Simulation summary

transition structure for formation of VH(O)Cl$_2$ and BH$_2$Cl via gas-phase ligand exchange of VOCl$_3$ with BH$_3$, singlet path, step 1 of 2; ωB97X-D3(BJ); length of the V–Cl bond that is cleaved in the reaction: 2.25 Å; V–Cl Mayer BO (bond cleaved in the reaction): 0.76; length of the B–H bond that is cleaved in the reaction: 1.24 Å; B–H Mayer BO (bond cleaved in the reaction): 0.68; V–H distance (bond formed in the reaction): 1.99 Å; V-H MBO (bond formed on reaction): 0.27
transition structure for formation of VO(C$_2$H$_5$)Cl$_2$ and Zn(C$_2$H$_5$)Cl via gas-phase ligand exchange of VOCl$_3$ with Zn(C$_2$H$_5$)$_2$, singlet path; ωB97X-D3(BJ); bond-breaking V···Cl distance: 2.19 Å; order of the breaking vanadium-chlorine bond from Mayer analysis: 1.01; bond-breaking Zn···C distance: 1.99 Å; order of the breaking zinc-carbon bond from Mayer analysis: 0.81; forming V–C bond length: 2.90 Å; Mayer bond order (MBO) of the V–C bond being formed: 0.22